Calculated properties

tetragonal Cu<sub>2</sub>LiP<sub>2</sub> (I4/mmm, tetragonal) by DFT-PBEsol -> bulk modulus B 103 GPa
orthorhombic Al<sub>2</sub>Ru<sub>3</sub>Si (Cmmm, orthorhombic) by DFT-PBEsol -> bulk modulus B 240 GPa
tetragonal NbGaSr<sub>2</sub>O<sub>6</sub> (I4/m, tetragonal) by PET-OMAD-S (machine-learned potential) (remark: doubtful: the cell is unstable against strain in DFT) -> bulk modulus B 164 GPa
monoclinic Ag<sub>3</sub>Na<sub>2</sub>Br<sub>5</sub> (C2/m, monoclinic) by DFT-PBEsol -> bulk modulus B 37 GPa
cubic ordered Mg<sub>2</sub>Sn<sub>0.75</sub>Ge<sub>0.25</sub> (Pm-3m, cubic) by DFT-PBEsol -> bulk modulus B 46 GPa
monoclinic AuAg<sub>2</sub>Ta<sub>3</sub> (C2/m, monoclinic) by DFT-r2SCAN -> bulk modulus B 185 GPa
triclinic AlPOTe<sub>2</sub>Se (P1, triclinic) by DFT-PBEsol -> bulk modulus B 18 GPa
trigonal Al<sub>2</sub>Co<sub>7</sub> (P-3m1, trigonal) by PET-OMat-S (machine-learned potential) -> bulk modulus B 178 GPa
trigonal Al<sub>3</sub>Ga<sub>2</sub>InP<sub>6</sub> (P3m1, trigonal) by PET-OMAD-S (machine-learned potential) -> bulk modulus B 78 GPa
monoclinic Ga<sub>2</sub>In<sub>3</sub>AlAs<sub>2</sub>P<sub>4</sub> (C2, monoclinic) by PET-OMAD-S (machine-learned potential) -> bulk modulus B 67 GPa
monoclinic Al<sub>2</sub>Si<sub>2</sub>O<sub>7</sub> (C2/m, monoclinic) by MACE-MPA-0 (machine-learned potential) -> bulk modulus B 171 GPa
tetragonal Ag<sub>3</sub>Sc<sub>2</sub> (I4/mmm, tetragonal) by SevenNet-0 (machine-learned potential) -> bulk modulus B 82 GPa